First-principles data

| Formula | Symmetry | Functional | Result |
|---|---|---|---|
| MgPdIn4 | #140 | r²SCAN | unscreened Drude ħω_p 5.44 eV; minimum Drude plasma frequency over polarization directions 4.54 eV; energy of the lowest-lying plasmon 11.80 eV; localized surface plasmon resonance quality factor −ε1/ε2 at 633 nm 0.52; solar absorptivity of the opaque material 26 %; luminous transmittance T_lum for a 10 nm thin film 15 % |
| RbGdCdTe3 | #63 | HSE | computed lowest direct bandgap 2.27 eV; computed band gap including spin-orbit coupling 1.86 eV |